{"formula": "isolated Au atom on a suspended pristine 1T-SnS2 monolayer", "case": "at the relaxed adatom position", "xc": "r2SCAN+rVV10", "remark": "the spin state depends on the k-mesh", "μ_Au (Hirshfeld) [Bohr magnetons]": 0.10, "total spin magnetic moment [Bohr magnetons]": 1}
{"formula": "Si3Ge:Sn (P-4m2, [Sn] = 7.5×10²⁰ cm⁻³, 2.08% of Si sites)", "case": "ordered alloy, periodic array of neutral dopants, site beside 2 Si and 2 Ge, at the undoped r2SCAN lattice, site symmetry mm2, no spin-orbit coupling", "xc": "LAK on r2SCAN geometries", "remark": "not checked against measurements; another form is close in energy, and other methods may prefer it", "number of delocalized host-band carriers per dopant atom": 0.00}
{"formula": "monoclinic hafnium oxide", "case": "oxygen-vacancy-assisted migration of oxygen-site carbon, path: the lowest for long-range travel along one line, charge 0", "xc": "r2SCAN", "remark": "not checked against measurements", "migration energy Em at ΔV/V0 = -1.5% (hydrostatic) [eV]": 3.002, "migration energy Em at ΔV/V0 = +1.5% (hydrostatic) [eV]": 2.569, "migration barrier Em (ε_biaxial = -2%, (001) plane) [eV]": 2.481, "migration barrier Em (ε_biaxial = +2%, (001) plane) [eV]": 2.796, "diffusion barrier under uniaxial [100] loading, strain -1% [eV]": 2.998, "diffusion barrier under uniaxial [100] loading, strain +1% [eV]": 2.577}
{"formula": "self-trapped holes (a peroxide at charge +2) in amorphous In-Ga-Zn oxide (In:Ga:Zn = 3:1:1)", "case": "on atoms within a few Å of an O site at the top of the valence band, originally bonded to Zn at 1.96 Å, In at 1.99 Å, In at 2.23 Å", "xc": "HSE06", "remark": "a learned potential made the glass; not checked against measurements, and a related check on crystals missed; one site in one model", "(+2/0) thermodynamic transition level below the conduction band edge [eV]": 1.31, "(+2/0) thermodynamic transition level above the valence band edge [eV]": 0.91}
{"formula": "amorphous Ga-Zn oxide (Ga:Zn = 2:1)", "case": "O atom (bonded to 2 Ga and 1 Zn; 2.78 Å from the defect) at an O vacancy (charge +2; the missing O was bonded to 3 Ga; nearest metals Ga at 2.0 Å, Ga at 2.2 Å, Ga at 2.4 Å, Zn at 3.1 Å and Ga at 3.1 Å)", "xc": "r2SCAN", "remark": "not checked against measurements; a learned potential made the glass; without the cell's charged background, about 0.2 eV higher per unit of positive charge; with the core hole its sign may differ", "initial-state O 1s binding energy relative to the average for oxygen in the defect-free film [eV]": 0.02, "initial-state ΔBE(O 1s) vs. the same atom without the defect [eV]": 0.10}
{"formula": "N* on Al-terminated RuAl(100)", "case": "weakest-bound of 4 N_ads per cell (5.6 nm⁻²), lowest-energy site, the rest coadsorbed", "xc": "rev-vdW-DF2", "Δr_max of the host atoms (due to all N in the cell) [Å]": 0.42, "energy cost of the host-lattice distortion caused by all N atoms in the cell together [eV]": 2.67}
{"formula": "the gas-phase dissociative ionization e⁻ + ZrCl4(py) → ZrCl3(py)⁺ + Cl + 2 e⁻", "case": "py: pyridine", "xc": "ωB97M-V//ωB97X-D3(BJ)", "remark": "not checked against measurements", "minimum energy thermochemically required for the reaction at 0 K [eV]": 10.38}
{"formula": "low-density amorphous structure of InGaZnO4 at 4.75 grams per cubic centimetre", "case": "O atom (neighbours Zn at 1.90 Å (which has 4 O), In at 2.05 Å (4 O), In at 2.10 Å (5 O); 2.63 Å from the defect) at interstitial H (charge 0; as H on metal; nearest metals In at 1.8 Å, Ga at 3.0 Å, Ga at 3.6 Å, Zn at 3.6 Å and Zn at 4.3 Å)", "xc": "LAK on r2SCAN geometries", "remark": "a learned potential made the glass; the structure isn't a minimum in HSE06; this form is never the stable one in HSE06", "atomic s spin population ρs in the PAW sphere [electrons]": 0.004, "p-orbital spin population in the atom's PAW sphere [electrons]": 0.155}
{"formula": "an isolated pair of neutral He and Hf atoms", "case": "lowest electronic state found, relative to the separate atoms", "xc": "scalar-relativistic r2SCAN", "remark": "not checked against measurements; lacks spin-orbit coupling, which matters here", "interaction energy at a separation of 1.2 Å [eV]": 9.054, "interaction energy at a separation of 1.3 Å [eV]": 5.813, "interaction energy at a separation of 1.4 Å [eV]": 3.737, "interaction energy at a separation of 1.5 Å [eV]": 2.427, "interaction energy at a separation of 1.6 Å [eV]": 1.612, "interaction energy at a separation of 1.8 Å [eV]": 0.802}
{"formula": "RuO(dmpd) adsorbed on Ru(10-15)", "case": "dmpd: 2,4-dimethylpentadienyl", "xc": "rev-vdW-DF2", "shortest ruthenium-ruthenium bond from adsorbate to surface [Å]": 2.43, "nearest surface Ru distance from adsorbate C [Å]": 2.12, "nearest surface Ru distance from adsorbate O [Å]": 1.98, "maximum C–C bond distance in the adsorbate [Å]": 1.52, "longest ruthenium-carbon bond length in the adsorbate [Å]": 2.26, "intramolecular Ru–O bond length of the adsorbed species [Å]": 2.04}
{"formula": "amorphous Si3N4 with 4.3 NH2 and 4.3 NH per nm²", "case": "reaction [C5H7O2]* + HfCp(NMe2)3 → NMe2* + [C5H7O2]Hf(C5H5)(NMe2)2 (HfCp(NMe2)3 = (cyclopentadienyl)tris(dimethylamido)hafnium) at a full inhibitor layer of acetylacetone (enol) (bound by Hacac + NH2* → C5H7O2* + NH3; 3.4 per nm²), 1.16 nm² cell, gas at 10 Pa", "xc": "transition-state theory on optB88-vdW//r2SCAN+rVV10", "remark": "not checked against measurements; a structure isn't fully relaxed; from a constrained structure, not a true saddle; its edge-sharing tetrahedra may be unusually reactive; one patch of a glass that a learned potential made; other bonds change too; the final products' energy is unknown; the slab has a lower form; with estimated vibrations", "log10 of the net turnover frequency in s⁻¹ at 150 °C, neglecting competing reactions": -57.6, "log10 of the net turnover frequency in s⁻¹ at 250 °C, neglecting competing reactions": -47.4, "log10 of the net turnover frequency in s⁻¹ at 350 °C, neglecting competing reactions": -40.5}
{"formula": "gas-phase dissociative electron attachment e⁻ + TeCl(OEt) → Te(OEt) + Cl⁻", "xc": "B2GP-PLYP-D3(BJ)//ωB97X-D3(BJ)", "remark": "not checked against measurements", "minimum energy thermochemically required for the reaction at 0 K [eV]": -0.82}
{"formula": "the gas-phase dissociative ionization e⁻ + LaCl3(NH3) → LaCl3 + NH3⁺ + 2 e⁻", "xc": "B2GP-PLYP-D3(BJ)//ωB97X-D3(BJ)", "remark": "not checked against measurements", "minimum energy thermochemically required for the reaction at 0 K [eV]": 11.34}
{"formula": "rock-salt ZrN", "sg": "Fm-3m", "case": "C migration by the interstitial mechanism, path: the lowest for long-range travel", "xc": "PBEsol", "remark": "not checked against measurements", "migration energy Em at ΔV/V0 = -1.5% (hydrostatic) [eV]": 2.175, "migration energy Em at ΔV/V0 = +1.5% (hydrostatic) [eV]": 2.152, "migration barrier Em (ε_biaxial = -2%, (001) plane) [eV]": 2.198, "migration barrier Em (ε_biaxial = +2%, (001) plane) [eV]": 2.139, "diffusion barrier under uniaxial [100] loading, strain -1% [eV]": 2.171, "diffusion barrier under uniaxial [100] loading, strain +1% [eV]": 2.161}
{"formula": "step c-[CH2CH2CHCHCH](ad) → CpH(ad) + H(ad) on the (111) facet of Mo", "xc": "harmonic transition-state theory on rev-vdW-DF2", "remark": "this method missed its lab check on barriers", "log10 kf(200 °C) in s⁻¹": 11.8, "log10 kf(300 °C) in s⁻¹": 12.1, "log10 kf(400 °C) in s⁻¹": 12.2, "log10 of the site-normalized backward rate constant in s⁻¹ at unit coverages, 300 °C": 8.3}
{"formula": "α-cristobalite SiO2(101) with 4.9 single silanols per nm²", "case": "band of the Mo-O stretch of O bonded to Mo and Si (mixed with the Si-O stretch of O bonded to Mo and Si; one mode per cell) at the reacting site after the step O-MoCl4* + H2O + H2O → O-MoCl3(OH)* + HCl + H2O (earlier: MoCl5 binds at O-H and loses Cl as HCl), 1.6 nm² cell", "xc": "r2SCAN+rVV10", "remark": "the product may have lower forms", "d_avg of the bonds involved in the stretching mode [Å]": 1.800, "axial component of the bond's Cartesian interatomic force constant [eV/Å²]": 28.4, "band composition (share of the assigned motion) [%]": 51}
{"formula": "Cl/Ge(001)-(2×1), Cl-covered everywhere but the reaction site", "case": "reaction Si3H8(g) → Si2H5* + SiH3* (dissociative adsorption) at the two atoms of one dimer (bare Ge and bare Ge), 2.56 nm² simulation cell", "xc": "transition-state theory on r2SCAN+rVV10", "remark": "this method missed its lab check on barriers; one fragment hasn't reached its own site", "common logarithm of the barrier-crossing frequency per free site, in s⁻¹, from the gas at 1 Torr and 300 °C": 3.7, "common logarithm of the barrier-crossing frequency per free site, in s⁻¹, from the gas at 1 Torr and 400 °C": 3.1, "common logarithm of the barrier-crossing frequency per free site, in s⁻¹, from the gas at 1 Torr and 500 °C": 2.6, "log10 k_ads→TS (k in s⁻¹) at 300 °C": 8.7, "log10 k_ads→TS (k in s⁻¹) at 400 °C": 9.1, "log10 k_ads→TS (k in s⁻¹) at 500 °C": 9.4}
{"formula": "gas-phase reaction InH2(CF3) → InH + CHF3", "xc": "transition-state theory on r2SCAN-D4//PBE0-D3(BJ)", "remark": "not checked against measurements", "log10(k∞/s⁻¹) at 200 °C": -8.1, "log10(k∞/s⁻¹) at 300 °C": -4.3, "log10(k∞/s⁻¹) at 400 °C": -1.7}
{"formula": "Ga0.75Sc0.25N (wurtzite), Y content 4.17% of cation sites", "case": "zero stress, one Ga34Sc12Y2N48 SQS supercell, coherent switching path through the planar layered-hexagonal structure", "xc": "LDA", "remark": "not checked against measurements", "activation barrier for ferroelectric switching [meV per formula unit]": 224.7, "ΔE between final and initial polarization states, E_final − E_initial, with dopants kept on their original sites [meV per formula unit]": 4.0}
{"formula": "gas-phase reaction RuCp2 + SiCl(OSiH3)3 → RuCpCl + Si(OSiH3)3(cyclo[CHCHCHCHCH])", "case": "second reactant: a molecular model of a chloride; surface modeled: silica", "xc": "ωB97M-V//ωB97X-D3(BJ)", "remark": "not checked against measurements; the saddle lies below the separated products", "enthalpy of activation at 298 K (singlet pathway, from separated reactants) [kJ/mol]": 215.9}
{"formula": "aqueous cleavage of the Si-Si bond of SiH3-SiH3 (a cluster model of silicon) by water", "case": "+3 explicit H2O, pure H2O, direct, no adduct", "xc": "LC-ωPBE-D3(BJ)/SMD//B3LYP-D4", "remark": "this method missed its lab check; the change with temperature is unreliable", "log10 of the pseudo-first-order Eyring rate constant per bond in s⁻¹ at 80 °C in pure water": -9.3, "log10 of the pseudo-first-order Eyring rate constant per bond in s⁻¹ at 160 °C in pure water": -6.5}
{"formula": "Ge-O bond breaking by HF2⁻(aq) in GeO2 modeled as a Ge(OH)F2-OGe(OH)3 cluster", "case": "3 additional explicit H₂O, etchant at 1 mol L⁻¹, associative reaction path", "xc": "LC-ωPBE-D3(BJ)/SMD//B3LYP-D4", "remark": "this method missed its lab check", "Gibbs free energy change for forming the third intermediate (adduct) from the isolated reactants at 25 °C [kJ/mol]": -39.6, "fourth transition-state free energy with respect to infinitely separated reactants (germanium–oxygen bond cleavage, 25 °C) [kJ/mol]": -18.9, "ΔG of the product complex vs. separated reactants (25 °C) [kJ/mol]": -48.5}
{"formula": "the reaction [NiCl2]2(g) + 4 SiHCl3(g) → Ni2Si(s) + 3 SiCl4(g) + 4 HCl(g)", "xc": "RPBE//rev-vdW-DF2", "remark": "this method missed its lab check, putting depositions too far uphill", "electronic energy change of the reaction, ΔE [eV]": -2.50, "reaction Gibbs energy at 200 °C with all gaseous species at partial pressures of 1 bar [eV]": -3.15, "reaction Gibbs energy at 300 °C with all gaseous species at partial pressures of 1 bar [eV]": -3.27, "reaction Gibbs energy at 400 °C with all gaseous species at partial pressures of 1 bar [eV]": -3.40}
{"formula": "reaction 3 Rh(acac)(CO)2(g) + 8 SiH3Cl(g) → Rh3Si4(s) + 3 CH3CCH(g) + 4 SiCl2(g) + 3 CH2CO(g) + 6 CO(g) + 21/2 H2(g) + 3 H2O(g)", "case": "acac: acetylacetonate", "xc": "optB88-vdW//rev-vdW-DF2", "remark": "this method missed its lab check, putting depositions too far uphill", "electronic energy change of the reaction, ΔE [eV]": 13.65, "reaction Gibbs energy at 200 °C with all gaseous species at partial pressures of 1 bar [eV]": -0.01, "reaction Gibbs energy at 300 °C with all gaseous species at partial pressures of 1 bar [eV]": -2.58, "reaction Gibbs energy at 400 °C with all gaseous species at partial pressures of 1 bar [eV]": -5.14}